DFT results

| formula | space group | theory | magnetization M [Bohr magnetons per atom] |
|---|---|---|---|
| MoSI | F-43m | r²SCAN+rVV10 | 0.00 |
| TiSnO4 | P-42_1m | HSE06 | 0.00 |
| Cu3TaSe3S | R3m | r2SCAN | 0.00 |
| BiGa7Al24N32 | Cm | r²SCANh | 0.00 |
| inverse trirutile Cr2WO6 | P42/mnm | r²SCAN+U+rVV10 | 0.00 |
| Mg2CuAg | P4/mmm | r2SCAN | 0.00 |
| CaSnN2 | Pna2_1 | r²SCAN+rVV10 | 0.00 |
| ordered Ag2Te0.5S2.5 | I4/m | r2SCAN | 0.00 |